DFT results

monoclinic hafnium(IV) oxide (P21/c, monoclinic), Si incorporated on the Hf sublattice adjacent to Si incorporated on the Hf sublattice (SiHf–SiHf), charge 0, atom: Si with 5 O at 1.72 to 1.91 Å, part of the defect
functional: r2SCAN
ground-state q_Bader(Si): 3.18 e

the gas-phase dissociative ionization e⁻ + RuOF4 → RuOF3 + F⁺ + 2 e⁻
functional: r2SCAN-D4//ωB97X-D3(BJ)
remark: not checked against measurements
thermochemical reaction threshold ΔE(0 K): 20.83 eV

isolated Na adatom on an unsupported hBN monolayer
functional: rev-vdW-DF2
remark: such values missed their lab check
(+/0) CTL above the VBM: 1.87 eV
ε(+1/0) − E_vac: -4.10 eV

Si(OH)3(OS(O)2(OH)) → Si(OH)3(OP(O)(OH)2) step in water (H3PO4 consumed, H2SO4 produced), un-ionized molecules at 1 M in pure water, without explicit solvation
functional: LC-ωPBE-D3(BJ)/SMD//B3LYP-D4
remark: checked against only a few measurements
reaction Gibbs energy ΔrG at 25 °C: -7.4 kJ/mol

Cl-terminated Si(100)-(2×1) (one Cl per dimer atom), etch step (*O)(*Si)(*SiCl)SiCl + HCl(g) → (*O)(*SiCl)SiCl2 + *SiH (HCl breaking the Si-Si back bond; O inserted in one of its back bonds), cell area 1.18 nm²
functional: r2SCAN+rVV10
remark: this method missed its lab check on barriers; a lower path may exist
activation barrier relative to the adsorbed reactants: 1.92 eV
transition-state energy relative to the separated reactants: 1.76 eV
reverse activation barrier: 2.37 eV
largest energy rise from any state to a later one on the reaction profile (overall barrier): 1.92 eV

clean surface of InGaZnO4 in the amorphous phase, surface In atom (bonded to 3 O, and to F of the adsorbate; 0.7 Å below the adsorbate-free surface's top heavy atom) beside reacted NF3 (split into NO (with O from the slab, on O), F (on In and Zn) and 2 × F (on Ga)), θ = 0.86 nm⁻²
functional: HSE06 ΔSCF on r2SCAN+rVV10 geometries
remark: its lab check passed, but had no case like this; one small patch, and a learned potential made the glass; other products may be lower
In 3d5/2 core-level shift with respect to the substrate line: 0.90 eV

P42/nmc-phase Hf0.5Zr0.5O2 with 3.12% Gd and 3.12% Sc cation substitution, compensated by vacancies on 1.56% of the O sites, no applied stress, one SQS realization with cell contents Hf15Zr15GdScO63
functional: HSE06
remark: not checked against measurements; the tetragonal cell is distorted, and is tetragonal only on average
mean high-frequency relative permittivity: 4.49

reaction Al(Me-amd)(CH3)* → Al(CH3)* + Me-amd* on Cu(111), Me-amd: N,N'-dimethylacetamidinate
functional: RPBE//rev-vdW-DF2
energy barrier for the surface reaction from the adsorbed initial state: 1.46 eV

the aqueous cleavage of the Si-Si bond of SiH2(OH)-Si(SiH3)(GeH3)2 (a cluster model of SiGe) by OH⁻, 3 further explicit waters, etchant at 1 mol/L, direct path with no adduct
functional: LC-ωPBE-D3(BJ)/SMD//B3LYP-D4
remark: this method missed its lab check
effective activation Gibbs energy at 25 °C (maximum rise above the lowest preceding minimum, reactants included): 75.4 kJ/mol
log10(k_Eyring/s⁻¹) per bond at 25 °C with 1 mol/L etchant: -0.4

amorphous TiO2 with 4.1×10¹⁴ OH/cm², reaction [C5H5N]H* + Hf(NMe2)4 → [C5H5N]Hf(NMe2)3* + HNMe2 (Hf(NMe2)4 = tetrakis(dimethylamido)hafnium) at a full inhibitor layer of pyridine (bound by pyridine + H* → C5H6N*; 1.4 per nm²), surface cell area 1.46 nm²
functional: r2SCAN+rVV10
remark: one patch of a glass that a learned potential made; the reference layer relaxed to a lower form
transition-state Bader charge of the reacting H atom: 0.43 e
transition-state Bader charge of the reacting Hf atom: 2.49 e

amorphous SiO2 with 4.1 OH per nm², reaction O-H* + MoO2Cl2 → O-MoO2Cl* + HCl at a full inhibitor layer of pivalic acid (bound by tBuCOOH + OH* → C5H9O2* + H2O; 2.8 per nm²), 1.45 nm² cell, gas at 10 Pa
functional: transition-state theory on HSE06-D3(BJ)//r2SCAN+rVV10
remark: not checked against measurements; one patch of a glass that a learned potential made; the slab has a lower form; with estimated vibrations
Arrhenius activation energy for reaction from the adsorbed state (400 °C): 0.72 eV
log10 k_fwd (k_fwd in s⁻¹, adsorbed reactant) at 400 °C: 7.8
log10 of the reverse rate constant in s⁻¹ at 400 °C: 11.3
log10 of the fraction of impinging molecules that react at 400 °C: -4.8

the reaction CH3CH2OH* → CH3CHOH* + H* on Ru(0001) precovered with 1.9 (EtCp) per nm², 1.59 nm² cell
functional: rev-vdW-DF2
remark: not checked against measurements
reaction energy with each species adsorbed separately: -0.22 eV